Relaxed structures from a DFT study of Rh at the Σ5 (210)[001] symmetric tilt grain boundary in bcc Mo

They can include metastable forms and reference structures, such as a clean host or a free molecule. Learned potentials proposed many of the starting structures, and made any amorphous part.

A periodic cell (Mo145Rh), relaxed in r2SCAN with the first 21 atoms held:
146
Lattice="12.6031 0 0 0 7.0453 0 0 0 26.1918" pbc="T T T"
Mo 9.452 1.679 0
Mo 4.401 1.765 0.131
Mo 6.965 1.769 0.29
Mo 2.405 4.184 1.033
Mo 5.536 4.225 1.046
Mo 8.645 4.182 1.039
Mo 11.814 4.15 1.012
Mo 0.781 6.439 1.406
Mo 10.29 6.401 1.434
Mo 7.126 6.347 1.508
Mo 3.927 6.376 1.476
Mo 11.779 6.347 24.684
Mo 2.375 6.376 24.716
Mo 5.52 6.439 24.786
Mo 8.614 6.401 24.758
Mo 0.765 4.225 25.146
Mo 3.897 4.184 25.158
Mo 7.091 4.15 25.18
Mo 10.26 4.182 25.152
Mo 11.94 1.769 25.902
Mo 1.901 1.765 26.061
Mo 11.819 1.417 2.28
Mo 2.428 1.405 2.372
Mo 5.533 1.384 2.486
Mo 8.663 1.391 2.456
Mo 0.813 3.521 3.029
Mo 10.243 3.523 3.044
Mo 3.977 3.53 3.069
Mo 7.097 3.525 3.089
Mo 5.53 5.65 3.749
Mo 8.685 5.649 3.733
Mo 2.38 5.658 3.703
Mo 11.836 5.661 3.669
Mo 0.801 0.687 4.407
Mo 3.949 0.689 4.448
Mo 10.266 0.684 4.427
Mo 7.107 0.689 4.469
Mo 2.378 2.823 5.142
Mo 11.83 2.823 5.118
Mo 5.529 2.828 5.201
Mo 8.681 2.823 5.18
Mo 0.803 4.925 5.817
Mo 3.955 4.933 5.848
Mo 10.257 4.926 5.828
Mo 7.106 4.933 5.866
Mo 2.376 7.034 6.541
Mo 11.83 7.035 6.52
Mo 5.529 7.036 6.591
Mo 8.683 7.033 6.577
Mo 0.801 2.091 7.239
Mo 3.952 2.099 7.27
Mo 7.103 2.099 7.286
Mo 10.254 2.095 7.255
Mo 2.376 4.194 7.934
Mo 11.832 4.195 7.917
Mo 5.532 4.207 7.987
Mo 8.681 4.203 7.969
Mo 0.799 6.331 8.642
Mo 10.239 6.343 8.648
Mo 3.967 6.345 8.669
Mo 7.103 6.342 8.699
Mo 2.368 1.365 9.391
Mo 5.529 1.371 9.432
Mo 8.677 1.373 9.414
Mo 11.833 1.368 9.373
Mo 0.794 3.484 10.007
Mo 10.275 3.495 10.036
Mo 3.927 3.497 10.051
Mo 7.104 3.513 10.067
Mo 2.381 5.632 10.65
Mo 11.816 5.64 10.629
Mo 5.486 5.616 10.806
Mo 8.741 5.623 10.76
Mo 0.799 0.653 11.609
Mo 3.991 0.628 11.688
Mo 7.084 0.608 11.698
Mo 10.2 0.638 11.661
Mo 2.343 2.806 12.068
Mo 11.843 2.775 12.064
Mo 5.504 2.892 12.077
Mo 8.696 2.881 12.067
Rh 0.749 4.991 12.594
Mo 10.867 5.314 13.054
Mo 3.194 5.372 13.114
Mo 5.732 5.308 13.34
Mo 8.312 5.303 13.267
Mo 0.78 2.822 14.147
Mo 7.078 2.845 14.142
Mo 3.97 2.898 14.129
Mo 10.19 2.887 14.129
Mo 11.817 0.65 14.547
Mo 2.343 0.671 14.573
Mo 5.496 0.712 14.587
Mo 8.659 0.692 14.572
Mo 0.774 5.646 15.273
Mo 3.96 5.667 15.521
Mo 10.176 5.656 15.478
Mo 7.077 5.673 15.58
Mo 2.357 3.549 16.129
Mo 11.793 3.542 16.122
Mo 5.516 3.533 16.183
Mo 8.629 3.527 16.173
Mo 0.771 1.382 16.763
Mo 3.917 1.407 16.808
Mo 7.072 1.404 16.842
Mo 10.231 1.396 16.792
Mo 2.332 6.364 17.496
Mo 8.655 6.362 17.549
Mo 11.816 6.359 17.48
Mo 5.497 6.364 17.561
Mo 0.774 4.237 18.185
Mo 10.227 4.225 18.233
Mo 3.923 4.227 18.255
Mo 7.074 4.221 18.296
Mo 2.347 2.122 18.914
Mo 8.647 2.114 18.947
Mo 11.799 2.118 18.905
Mo 5.496 2.116 18.957
Mo 0.774 0.009 19.599
Mo 3.92 0.012 19.649
Mo 10.223 0.01 19.627
Mo 7.071 0.008 19.682
Mo 2.347 4.952 20.335
Mo 11.802 4.95 20.321
Mo 5.497 4.944 20.38
Mo 8.65 4.944 20.367
Mo 0.77 2.846 20.988
Mo 3.918 2.84 21.048
Mo 10.221 2.841 21.019
Mo 7.069 2.836 21.081
Mo 2.35 0.704 21.739
Mo 11.799 0.701 21.722
Mo 5.496 0.701 21.788
Mo 8.638 0.697 21.77
Mo 0.773 5.661 22.445
Mo 3.921 5.669 22.489
Mo 7.07 5.671 22.528
Mo 10.223 5.661 22.467
Mo 2.327 3.541 23.117
Mo 8.665 3.532 23.148
Mo 11.814 3.533 23.098
Mo 5.489 3.53 23.162
Mo 0.767 1.391 23.706
Mo 10.242 1.399 23.738
Mo 3.869 1.411 23.819
Mo 7.081 1.423 23.916

A periodic cell (Mo145Rh), relaxed in r2SCAN with the first 21 atoms held:
146
Lattice="12.6031 0 0 0 7.0453 0 0 0 26.1918" pbc="T T T"
Mo 9.452 1.679 0
Mo 4.401 1.765 0.131
Mo 6.965 1.769 0.29
Mo 2.405 4.184 1.033
Mo 5.536 4.225 1.046
Mo 8.645 4.182 1.039
Mo 11.814 4.15 1.012
Mo 0.781 6.439 1.406
Mo 10.29 6.401 1.434
Mo 7.126 6.347 1.508
Mo 3.927 6.376 1.476
Mo 11.779 6.347 24.684
Mo 2.375 6.376 24.716
Mo 5.52 6.439 24.786
Mo 8.614 6.401 24.758
Mo 0.765 4.225 25.146
Mo 3.897 4.184 25.158
Mo 7.091 4.15 25.18
Mo 10.26 4.182 25.152
Mo 11.94 1.769 25.902
Mo 1.901 1.765 26.061
Mo 11.819 1.417 2.28
Mo 2.426 1.406 2.374
Mo 5.53 1.384 2.486
Mo 8.662 1.39 2.454
Mo 0.812 3.524 3.032
Mo 10.242 3.522 3.042
Mo 3.974 3.533 3.071
Mo 7.093 3.523 3.087
Mo 8.681 5.649 3.724
Mo 2.376 5.66 3.712
Mo 11.835 5.662 3.67
Mo 5.526 5.651 3.75
Mo 0.8 0.689 4.409
Mo 10.265 0.683 4.425
Mo 3.944 0.692 4.453
Mo 7.102 0.688 4.464
Mo 11.83 2.823 5.117
Mo 2.374 2.826 5.154
Mo 5.521 2.829 5.201
Mo 8.676 2.825 5.169
Mo 0.802 4.928 5.82
Mo 10.255 4.926 5.825
Mo 3.946 4.935 5.855
Mo 7.097 4.936 5.859
Mo 11.831 7.036 6.52
Mo 2.37 7.036 6.56
Mo 5.515 7.038 6.592
Mo 8.677 7.036 6.558
Mo 0.798 2.098 7.246
Mo 10.252 2.091 7.246
Mo 3.941 2.102 7.279
Mo 7.093 2.1 7.279
Mo 8.675 4.198 7.946
Mo 11.825 4.195 7.916
Mo 2.37 4.207 7.958
Mo 5.518 4.208 7.987
Mo 0.809 6.345 8.641
Mo 10.248 6.333 8.648
Mo 3.944 6.343 8.693
Mo 7.078 6.349 8.675
Mo 2.368 1.373 9.404
Mo 5.513 1.375 9.434
Mo 8.675 1.371 9.399
Mo 11.816 1.369 9.375
Mo 0.763 3.496 10.028
Mo 10.246 3.487 10.012
Mo 3.933 3.514 10.062
Mo 7.111 3.502 10.057
Mo 11.83 5.639 10.626
Mo 8.66 5.638 10.658
Mo 2.301 5.625 10.755
Mo 5.556 5.621 10.806
Mo 10.238 0.656 11.611
Mo 0.837 0.646 11.659
Mo 3.95 0.611 11.694
Mo 7.044 0.629 11.694
Mo 8.692 2.806 12.073
Mo 11.797 2.783 12.065
Mo 2.338 2.886 12.062
Mo 5.528 2.9 12.078
Rh 10.292 4.996 12.599
Mo 0.171 5.336 13.047
Mo 7.841 5.36 13.121
Mo 2.72 5.306 13.26
Mo 5.3 5.315 13.341
Mo 3.947 2.849 14.14
Mo 0.832 2.894 14.123
Mo 7.052 2.897 14.133
Mo 10.242 2.823 14.15
Mo 11.806 0.655 14.548
Mo 2.36 0.698 14.561
Mo 5.524 0.713 14.588
Mo 8.678 0.673 14.579
Mo 10.242 5.646 15.28
Mo 0.842 5.66 15.475
Mo 7.061 5.669 15.524
Mo 3.942 5.676 15.577
Mo 8.656 3.548 16.137
Mo 11.821 3.547 16.122
Mo 2.385 3.531 16.165
Mo 5.498 3.536 16.184
Mo 0.777 1.4 16.783
Mo 3.939 1.407 16.835
Mo 7.097 1.407 16.815
Mo 10.236 1.382 16.77
Mo 2.357 6.367 17.54
Mo 8.679 6.363 17.507
Mo 11.796 6.363 17.48
Mo 5.519 6.367 17.562
Mo 0.783 4.228 18.225
Mo 10.236 4.238 18.192
Mo 3.942 4.225 18.286
Mo 7.093 4.228 18.265
Mo 2.359 2.118 18.936
Mo 8.658 2.121 18.925
Mo 11.804 2.121 18.904
Mo 5.514 2.118 18.958
Mo 0.777 0.013 19.617
Mo 10.227 0.009 19.608
Mo 3.939 0.01 19.665
Mo 7.09 0.014 19.665
Mo 8.659 4.948 20.349
Mo 11.803 4.953 20.32
Mo 5.514 4.946 20.38
Mo 2.356 4.951 20.354
Mo 0.774 2.844 21.001
Mo 10.226 2.846 21.005
Mo 3.931 2.839 21.058
Mo 7.081 2.841 21.071
Mo 11.799 0.703 21.722
Mo 2.359 0.701 21.751
Mo 5.509 0.701 21.788
Mo 8.647 0.701 21.758
Mo 0.776 5.661 22.45
Mo 3.932 5.668 22.498
Mo 7.08 5.676 22.52
Mo 10.226 5.664 22.461
Mo 2.331 3.537 23.125
Mo 8.669 3.536 23.139
Mo 11.814 3.534 23.098
Mo 5.498 3.532 23.162
Mo 0.768 1.391 23.709
Mo 10.242 1.401 23.735
Mo 3.875 1.41 23.823
Mo 7.089 1.425 23.912

A periodic cell (Mo145Rh), relaxed in r2SCAN with the first 21 atoms held:
146
Lattice="12.6031 0 0 0 7.0453 0 0 0 26.1918" pbc="T T T"
Mo 9.452 1.679 0
Mo 4.401 1.765 0.131
Mo 6.965 1.769 0.29
Mo 2.405 4.184 1.033
Mo 5.536 4.225 1.046
Mo 8.645 4.182 1.039
Mo 11.814 4.15 1.012
Mo 0.781 6.439 1.406
Mo 10.29 6.401 1.434
Mo 7.126 6.347 1.508
Mo 3.927 6.376 1.476
Mo 11.779 6.347 24.684
Mo 2.375 6.376 24.716
Mo 5.52 6.439 24.786
Mo 8.614 6.401 24.758
Mo 0.765 4.225 25.146
Mo 3.897 4.184 25.158
Mo 7.091 4.15 25.18
Mo 10.26 4.182 25.152
Mo 11.94 1.769 25.902
Mo 1.901 1.765 26.061
Mo 11.817 1.421 2.284
Mo 2.425 1.407 2.369
Mo 5.534 1.386 2.483
Mo 8.668 1.393 2.457
Mo 0.811 3.526 3.031
Mo 3.976 3.531 3.066
Mo 7.099 3.525 3.088
Mo 10.245 3.53 3.05
Mo 2.377 5.661 3.699
Mo 5.533 5.652 3.739
Mo 8.687 5.653 3.735
Mo 11.835 5.666 3.681
Mo 0.799 0.693 4.409
Mo 3.947 0.691 4.442
Mo 10.267 0.69 4.436
Mo 7.111 0.691 4.465
Mo 2.374 2.828 5.138
Mo 11.83 2.828 5.132
Mo 5.532 2.832 5.186
Mo 8.686 2.829 5.186
Mo 0.798 4.932 5.818
Mo 3.953 4.936 5.84
Mo 10.261 4.933 5.84
Mo 7.115 4.939 5.859
Mo 2.369 7.041 6.536
Mo 11.83 7.041 6.542
Mo 5.533 7.042 6.568
Mo 8.693 7.04 6.584
Mo 0.797 2.103 7.246
Mo 3.95 2.098 7.257
Mo 7.112 2.104 7.277
Mo 10.259 2.104 7.269
Mo 2.377 4.203 7.923
Mo 11.832 4.209 7.946
Mo 5.533 4.202 7.955
Mo 8.689 4.212 7.979
Mo 0.784 6.351 8.638
Mo 3.952 6.34 8.657
Mo 10.257 6.346 8.682
Mo 7.124 6.353 8.678
Mo 2.379 1.377 9.38
Mo 5.523 1.376 9.409
Mo 8.687 1.376 9.428
Mo 11.829 1.38 9.395
Mo 0.824 3.502 10.028
Mo 3.945 3.495 10.019
Mo 7.085 3.506 10.056
Mo 10.261 3.517 10.052
Mo 2.362 5.649 10.627
Mo 5.537 5.641 10.664
Mo 11.893 5.634 10.743
Mo 8.652 5.622 10.808
Mo 3.955 0.663 11.618
Mo 7.145 0.637 11.698
Mo 10.234 0.62 11.687
Mo 0.747 0.654 11.654
Mo 2.391 2.786 12.066
Mo 5.496 2.827 12.076
Mo 8.663 2.908 12.078
Mo 11.848 2.891 12.058
Rh 3.879 5.007 12.606
Mo 1.383 5.322 13.038
Mo 6.316 5.402 13.137
Mo 11.433 5.316 13.242
Mo 8.852 5.327 13.348
Mo 0.739 2.897 14.124
Mo 7.119 2.915 14.129
Mo 10.226 2.86 14.138
Mo 3.929 2.833 14.153
Mo 2.365 0.658 14.544
Mo 5.491 0.69 14.587
Mo 8.64 0.725 14.582
Mo 11.81 0.701 14.559
Mo 3.925 5.655 15.29
Mo 0.721 5.665 15.465
Mo 7.102 5.679 15.534
Mo 10.225 5.684 15.57
Mo 2.342 3.55 16.126
Mo 5.504 3.558 16.143
Mo 8.662 3.546 16.181
Mo 11.779 3.537 16.161
Mo 0.782 1.405 16.782
Mo 3.923 1.39 16.779
Mo 7.062 1.418 16.815
Mo 10.221 1.415 16.826
Mo 2.366 6.367 17.483
Mo 5.479 6.372 17.514
Mo 11.807 6.374 17.533
Mo 8.642 6.376 17.557
Mo 0.779 4.235 18.223
Mo 3.926 4.244 18.205
Mo 7.066 4.235 18.267
Mo 10.22 4.231 18.275
Mo 2.353 2.127 18.91
Mo 5.493 2.129 18.931
Mo 11.8 2.123 18.93
Mo 8.638 2.125 18.951
Mo 0.783 0.019 19.616
Mo 3.926 0.016 19.624
Mo 10.215 0.016 19.649
Mo 7.059 0.021 19.666
Mo 2.355 4.957 20.332
Mo 11.802 4.957 20.341
Mo 5.494 4.953 20.357
Mo 8.639 4.954 20.37
Mo 3.921 2.85 21.03
Mo 10.216 2.845 21.033
Mo 0.775 2.85 21
Mo 7.063 2.847 21.071
Mo 2.357 0.708 21.737
Mo 11.798 0.703 21.734
Mo 5.494 0.709 21.773
Mo 8.63 0.703 21.772
Mo 0.777 5.665 22.451
Mo 3.924 5.676 22.481
Mo 7.064 5.68 22.519
Mo 10.219 5.664 22.477
Mo 2.332 3.545 23.115
Mo 5.488 3.54 23.15
Mo 8.66 3.536 23.148
Mo 11.815 3.534 23.106
Mo 0.771 1.394 23.708
Mo 10.239 1.402 23.742
Mo 3.872 1.415 23.816
Mo 7.076 1.429 23.912

A periodic cell (Mo145Rh), relaxed in r2SCAN with the first 21 atoms held:
146
Lattice="12.6031 0 0 0 7.0453 0 0 0 26.1918" pbc="T T T"
Mo 9.452 1.679 0
Mo 4.401 1.765 0.131
Mo 6.965 1.769 0.29
Mo 2.405 4.184 1.033
Mo 5.536 4.225 1.046
Mo 8.645 4.182 1.039
Mo 11.814 4.15 1.012
Mo 0.781 6.439 1.406
Mo 10.29 6.401 1.434
Mo 7.126 6.347 1.508
Mo 3.927 6.376 1.476
Mo 11.779 6.347 24.684
Mo 2.375 6.376 24.716
Mo 5.52 6.439 24.786
Mo 8.614 6.401 24.758
Mo 0.765 4.225 25.146
Mo 3.897 4.184 25.158
Mo 7.091 4.15 25.18
Mo 10.26 4.182 25.152
Mo 11.94 1.769 25.902
Mo 1.901 1.765 26.061
Mo 11.822 1.418 2.275
Mo 2.432 1.407 2.372
Mo 5.534 1.386 2.487
Mo 8.664 1.392 2.454
Mo 0.817 3.525 3.029
Mo 10.244 3.525 3.043
Mo 3.979 3.534 3.075
Mo 7.097 3.527 3.094
Mo 2.386 5.662 3.701
Mo 8.686 5.652 3.725
Mo 11.84 5.664 3.664
Mo 5.534 5.654 3.75
Mo 0.808 0.692 4.406
Mo 10.269 0.688 4.425
Mo 3.955 0.694 4.455
Mo 7.108 0.692 4.471
Mo 2.385 2.829 5.142
Mo 11.835 2.828 5.11
Mo 5.532 2.833 5.206
Mo 8.682 2.829 5.172
Mo 0.81 4.933 5.815
Mo 10.26 4.932 5.825
Mo 3.959 4.94 5.858
Mo 7.108 4.94 5.871
Mo 2.385 7.043 6.54
Mo 11.837 7.041 6.508
Mo 5.532 -0.001 6.606
Mo 8.686 7.041 6.562
Mo 0.809 2.105 7.235
Mo 10.26 2.103 7.247
Mo 3.959 2.106 7.279
Mo 7.105 2.104 7.289
Mo 2.38 4.21 7.926
Mo 8.691 4.211 7.947
Mo 11.838 4.207 7.899
Mo 5.536 4.202 8.007
Mo 10.257 6.35 8.643
Mo 0.808 6.352 8.631
Mo 3.97 6.355 8.699
Mo 7.102 6.353 8.71
Mo 2.39 1.386 9.388
Mo 8.678 1.381 9.402
Mo 11.834 1.389 9.354
Mo 5.536 1.354 9.483
Mo 0.79 3.515 10.011
Mo 3.927 3.517 10.046
Mo 10.274 3.511 10.024
Mo 7.133 3.516 10.054
Mo 11.833 5.656 10.609
Mo 2.361 5.623 10.66
Mo 8.72 5.617 10.703
Mo 5.535 5.57 10.852
Mo 0.847 0.7 11.601
Mo 10.212 0.681 11.62
Mo 4.017 0.538 11.737
Mo 7.044 0.519 11.758
Rh 5.526 2.775 11.99
Mo 11.832 2.824 12.049
Mo 8.69 2.85 12.056
Mo 2.361 2.861 12.052
Mo 0.586 5.291 12.828
Mo 10.611 5.28 12.921
Mo 3.065 5.396 13.148
Mo 8.112 5.333 13.203
Mo 5.565 5.15 13.448
Mo 3.959 2.849 14.123
Mo 7.067 2.827 14.123
Mo 0.816 2.91 14.105
Mo 10.189 2.885 14.121
Mo 11.816 0.62 14.499
Mo 2.324 0.694 14.538
Mo 5.489 0.733 14.578
Mo 8.672 0.702 14.563
Mo 0.799 5.649 15.394
Mo 10.175 5.654 15.446
Mo 3.948 5.671 15.555
Mo 7.06 5.674 15.56
Mo 2.373 3.532 16.132
Mo 11.794 3.537 16.115
Mo 5.504 3.513 16.174
Mo 8.62 3.525 16.151
Mo 0.763 1.4 16.763
Mo 3.923 1.402 16.812
Mo 7.072 1.4 16.824
Mo 10.226 1.399 16.787
Mo 2.336 6.368 17.519
Mo 8.655 6.362 17.536
Mo 11.798 6.366 17.494
Mo 5.499 6.359 17.558
Mo 0.77 4.228 18.207
Mo 10.224 4.227 18.225
Mo 3.925 4.223 18.266
Mo 7.073 4.22 18.281
Mo 2.344 2.122 18.918
Mo 8.647 2.117 18.935
Mo 11.795 2.123 18.902
Mo 5.497 2.11 18.956
Mo 0.769 0.012 19.604
Mo 10.219 0.009 19.622
Mo 3.92 0.011 19.657
Mo 7.073 0.009 19.678
Mo 2.345 4.952 20.345
Mo 11.797 4.951 20.322
Mo 5.499 4.943 20.376
Mo 8.649 4.944 20.363
Mo 0.768 2.843 20.993
Mo 10.219 2.841 21.014
Mo 3.919 2.84 21.051
Mo 7.069 2.838 21.078
Mo 2.35 0.703 21.743
Mo 11.796 0.703 21.721
Mo 5.497 0.699 21.785
Mo 8.637 0.699 21.765
Mo 0.771 5.661 22.446
Mo 3.922 5.668 22.492
Mo 7.069 5.673 22.527
Mo 10.22 5.663 22.465
Mo 2.327 3.539 23.121
Mo 8.663 3.533 23.145
Mo 11.812 3.535 23.098
Mo 5.49 3.529 23.161
Mo 0.767 1.391 23.707
Mo 10.239 1.4 23.737
Mo 3.869 1.41 23.82
Mo 7.081 1.424 23.915

A periodic cell (Mo145Rh), relaxed in r2SCAN with the first 21 atoms held:
146
Lattice="12.6031 0 0 0 7.0453 0 0 0 26.1918" pbc="T T T"
Mo 9.452 1.679 0
Mo 4.401 1.765 0.131
Mo 6.965 1.769 0.29
Mo 2.405 4.184 1.033
Mo 5.536 4.225 1.046
Mo 8.645 4.182 1.039
Mo 11.814 4.15 1.012
Mo 0.781 6.439 1.406
Mo 10.29 6.401 1.434
Mo 7.126 6.347 1.508
Mo 3.927 6.376 1.476
Mo 11.779 6.347 24.684
Mo 2.375 6.376 24.716
Mo 5.52 6.439 24.786
Mo 8.614 6.401 24.758
Mo 0.765 4.225 25.146
Mo 3.897 4.184 25.158
Mo 7.091 4.15 25.18
Mo 10.26 4.182 25.152
Mo 11.94 1.769 25.902
Mo 1.901 1.765 26.061
Mo 11.809 1.42 2.283
Mo 2.422 1.406 2.365
Mo 5.53 1.386 2.484
Mo 8.66 1.393 2.457
Mo 0.805 3.524 3.029
Mo 3.972 3.531 3.066
Mo 7.093 3.527 3.094
Mo 10.236 3.529 3.052
Mo 2.369 5.661 3.695
Mo 5.525 5.653 3.74
Mo 8.677 5.654 3.735
Mo 11.824 5.666 3.67
Mo 0.789 0.692 4.406
Mo 3.941 0.692 4.444
Mo 10.255 0.689 4.435
Mo 7.103 0.691 4.472
Mo 2.364 2.829 5.131
Mo 11.816 2.828 5.121
Mo 5.523 2.833 5.191
Mo 8.672 2.827 5.188
Mo 0.787 4.934 5.814
Mo 3.943 4.939 5.841
Mo 10.243 4.934 5.842
Mo 7.098 4.938 5.872
Mo 2.359 7.041 6.526
Mo 11.812 7.043 6.521
Mo 5.519 7.043 6.573
Mo 8.672 7.041 6.597
Mo 0.782 2.104 7.235
Mo 3.937 2.105 7.258
Mo 7.095 2.103 7.29
Mo 10.237 2.103 7.268
Mo 2.358 4.207 7.909
Mo 11.816 4.209 7.914
Mo 5.51 4.212 7.959
Mo 8.666 4.2 7.995
Mo 0.779 6.35 8.63
Mo 3.938 6.353 8.655
Mo 7.094 6.35 8.713
Mo 10.224 6.352 8.687
Mo 2.353 1.388 9.363
Mo 5.514 1.381 9.411
Mo 11.799 1.384 9.378
Mo 8.656 1.354 9.473
Mo 0.787 3.514 10.011
Mo 3.91 3.512 10.032
Mo 10.257 3.514 10.036
Mo 7.055 3.516 10.056
Mo 2.351 5.655 10.613
Mo 5.466 5.616 10.72
Mo 11.819 5.623 10.651
Mo 8.66 5.57 10.841
Mo 0.734 0.702 11.601
Mo 3.973 0.678 11.629
Mo 10.166 0.546 11.721
Mo 7.134 0.513 11.761
Rh 8.658 2.774 11.99
Mo 2.347 2.829 12.051
Mo 5.493 2.854 12.056
Mo 11.814 2.858 12.052
Mo 0.948 5.284 12.818
Mo 3.517 5.301 12.948
Mo 11.073 5.408 13.132
Mo 6.014 5.321 13.229
Mo 8.571 5.154 13.437
Mo 7.103 2.822 14.123
Mo 0.759 2.907 14.104
Mo 3.985 2.889 14.122
Mo 10.213 2.854 14.12
Mo 2.352 0.625 14.505
Mo 11.848 0.69 14.529
Mo 5.499 0.706 14.568
Mo 8.689 0.728 14.57
Mo 0.778 5.644 15.384
Mo 3.995 5.655 15.466
Mo 10.22 5.666 15.549
Mo 7.106 5.675 15.561
Mo 2.373 3.536 16.12
Mo 11.793 3.532 16.126
Mo 5.542 3.523 16.159
Mo 8.656 3.513 16.169
Mo 0.797 1.397 16.762
Mo 3.936 1.399 16.795
Mo 7.088 1.401 16.824
Mo 10.24 1.401 16.802
Mo 2.366 6.365 17.502
Mo 5.507 6.361 17.544
Mo 11.828 6.368 17.512
Mo 8.663 6.359 17.552
Mo 0.793 4.228 18.204
Mo 3.939 4.225 18.239
Mo 7.087 4.22 18.282
Mo 10.238 4.221 18.253
Mo 2.362 2.124 18.909
Mo 5.506 2.115 18.943
Mo 8.656 2.109 18.948
Mo 11.814 2.121 18.912
Mo 0.791 0.011 19.604
Mo 3.936 0.01 19.639
Mo 10.234 0.008 19.64
Mo 7.077 0.008 19.678
Mo 2.361 4.95 20.335
Mo 11.814 4.951 20.333
Mo 5.506 4.942 20.373
Mo 8.657 4.944 20.366
Mo 0.782 2.844 20.992
Mo 3.929 2.839 21.041
Mo 10.23 2.84 21.026
Mo 7.076 2.839 21.078
Mo 2.36 0.704 21.737
Mo 11.806 0.701 21.727
Mo 5.503 0.701 21.782
Mo 8.642 0.696 21.77
Mo 0.781 5.661 22.447
Mo 3.929 5.67 22.484
Mo 7.075 5.672 22.527
Mo 10.227 5.659 22.471
Mo 2.334 3.543 23.117
Mo 8.666 3.53 23.148
Mo 11.818 3.531 23.102
Mo 5.493 3.532 23.159
Mo 0.772 1.392 23.707
Mo 10.245 1.398 23.739
Mo 3.874 1.412 23.818
Mo 7.082 1.424 23.915

A periodic cell (Mo145Rh), relaxed in r2SCAN with the first 21 atoms held:
146
Lattice="12.6031 0 0 0 7.0453 0 0 0 26.1918" pbc="T T T"
Mo 9.452 1.679 0
Mo 4.401 1.765 0.131
Mo 6.965 1.769 0.29
Mo 2.405 4.184 1.033
Mo 5.536 4.225 1.046
Mo 8.645 4.182 1.039
Mo 11.814 4.15 1.012
Mo 0.781 6.439 1.406
Mo 10.29 6.401 1.434
Mo 7.126 6.347 1.508
Mo 3.927 6.376 1.476
Mo 11.779 6.347 24.684
Mo 2.375 6.376 24.716
Mo 5.52 6.439 24.786
Mo 8.614 6.401 24.758
Mo 0.765 4.225 25.146
Mo 3.897 4.184 25.158
Mo 7.091 4.15 25.18
Mo 10.26 4.182 25.152
Mo 11.94 1.769 25.902
Mo 1.901 1.765 26.061
Mo 11.82 1.42 2.279
Mo 2.43 1.408 2.37
Mo 5.533 1.387 2.485
Mo 8.664 1.391 2.451
Mo 0.814 3.524 3.03
Mo 10.243 3.525 3.045
Mo 3.977 3.534 3.073
Mo 7.096 3.526 3.091
Mo 2.382 5.663 3.702
Mo 5.533 5.654 3.743
Mo 8.685 5.653 3.727
Mo 11.839 5.665 3.663
Mo 0.806 0.691 4.407
Mo 10.27 0.688 4.426
Mo 3.951 0.693 4.452
Mo 7.109 0.694 4.471
Mo 2.381 2.828 5.14
Mo 11.834 2.828 5.113
Mo 5.53 2.835 5.198
Mo 8.683 2.829 5.172
Mo 0.807 4.932 5.816
Mo 10.258 4.931 5.828
Mo 3.958 4.939 5.853
Mo 7.108 4.939 5.866
Mo 11.832 7.04 6.51
Mo 2.382 0.001 6.551
Mo 5.532 7.043 6.585
Mo 8.685 7.041 6.567
Mo 0.808 2.099 7.24
Mo 3.951 2.104 7.277
Mo 7.105 2.109 7.288
Mo 10.259 2.101 7.252
Mo 2.384 4.201 7.93
Mo 11.831 4.206 7.896
Mo 5.539 4.214 7.977
Mo 8.686 4.208 7.961
Mo 10.251 6.347 8.649
Mo 0.807 6.351 8.642
Mo 7.108 6.349 8.694
Mo 3.962 6.357 8.687
Mo 2.381 1.385 9.43
Mo 5.529 1.376 9.426
Mo 8.681 1.378 9.406
Mo 11.834 1.385 9.357
Mo 0.783 3.519 9.993
Mo 3.955 3.515 10.034
Mo 10.278 3.505 10.03
Mo 7.106 3.517 10.076
Mo 2.365 5.613 10.639
Mo 11.836 5.636 10.615
Mo 8.739 5.627 10.739
Mo 5.503 5.606 10.791
Mo 0.786 0.625 11.638
Mo 10.229 0.672 11.626
Mo 7.062 0.605 11.69
Mo 3.971 0.595 11.754
Rh 2.352 2.818 12.016
Mo 11.867 2.807 12.043
Mo 5.482 2.84 12.068
Mo 8.706 2.865 12.065
Mo 0.75 5.275 12.81
Mo 10.802 5.298 12.998
Mo 3.261 5.355 13.076
Mo 8.296 5.287 13.26
Mo 5.723 5.27 13.352
Mo 7.071 2.834 14.131
Mo 0.764 2.885 14.12
Mo 3.965 2.868 14.132
Mo 10.204 2.873 14.128
Mo 11.836 0.639 14.502
Mo 2.311 0.665 14.496
Mo 5.457 0.718 14.583
Mo 8.675 0.691 14.578
Mo 0.777 5.635 15.365
Mo 3.951 5.662 15.531
Mo 10.183 5.657 15.478
Mo 7.073 5.675 15.572
Mo 2.358 3.531 16.116
Mo 11.787 3.531 16.122
Mo 5.513 3.526 16.178
Mo 8.627 3.527 16.166
Mo 0.765 1.391 16.757
Mo 3.915 1.402 16.806
Mo 7.069 1.403 16.83
Mo 10.219 1.395 16.794
Mo 2.336 6.367 17.506
Mo 8.65 6.361 17.544
Mo 11.802 6.364 17.497
Mo 5.495 6.362 17.557
Mo 0.772 4.223 18.202
Mo 10.222 4.224 18.235
Mo 3.92 4.224 18.259
Mo 7.069 4.219 18.29
Mo 2.344 2.122 18.912
Mo 8.644 2.115 18.944
Mo 11.796 2.12 18.907
Mo 5.494 2.114 18.953
Mo 0.771 0.008 19.602
Mo 10.221 0.008 19.63
Mo 3.918 0.01 19.65
Mo 7.068 0.008 19.678
Mo 2.346 4.951 20.34
Mo 11.798 4.95 20.327
Mo 5.496 4.943 20.377
Mo 8.647 4.943 20.364
Mo 0.768 2.842 20.991
Mo 3.916 2.839 21.048
Mo 10.219 2.839 21.02
Mo 7.066 2.836 21.08
Mo 2.349 0.703 21.74
Mo 11.796 0.701 21.723
Mo 5.495 0.699 21.785
Mo 8.636 0.697 21.767
Mo 0.771 5.66 22.445
Mo 3.92 5.668 22.489
Mo 7.068 5.672 22.528
Mo 10.22 5.661 22.468
Mo 2.327 3.539 23.119
Mo 8.662 3.532 23.147
Mo 11.812 3.533 23.099
Mo 5.488 3.53 23.161
Mo 0.767 1.389 23.708
Mo 10.239 1.4 23.738
Mo 3.869 1.41 23.819
Mo 7.078 1.425 23.916
